formula & functional & result \\
\hline
Mg(triazine)2SiF6 & VASP (PBE-D3) & pore limiting diameter (PLD) 3.14 Å; E_bind(CO2) 50.8 kJ/mol; E_bind(C2H2) 53.7 kJ/mol; xenon binding strength 32.2 kJ/mol \\
pyrazine-bridged coordination polymer [Mg(NbOF5)(C4H4N2)2] strained by +0.9% & r2SCAN-D4 geometry with van der Waals radii & pore limiting diameter (PLD) 3.53 Å \\
Zn(pyz)2(SiF6) & r2SCAN-D4 geometry with van der Waals radii & pore limiting diameter (PLD) 3.47 Å \\
pyrazine-bridged coordination polymer [Ni(ZrF6)(C4H4N2)2] strained by +0.6% & our DFT code (PBE-D4) & pore limiting diameter (PLD) 3.02 Å; E_bind(CO2) 60.7 kJ/mol; E_bind(C2H2) 59.9 kJ/mol; xenon binding strength 37.0 kJ/mol \\
Mg(pyrazine)2SiF6 at +1.25% strain & r2SCAN-D4 geometry with van der Waals radii & pore limiting diameter (PLD) 3.65 Å \\
pyrazine-bridged coordination polymer [Mg(SiF6)(C4H4N2)2] strained by +1% & r2SCAN-D4 geometry with van der Waals radii & pore limiting diameter (PLD) 3.60 Å \\
Cd(aminopyrazine)2SiF6 at −2% strain & r2SCAN-D4 geometry with van der Waals radii & pore limiting diameter (PLD) 3.38 Å \\
Ca(pyz)2(GeF6) & r2SCAN-D4 geometry with van der Waals radii & pore limiting diameter (PLD) 4.03 Å \\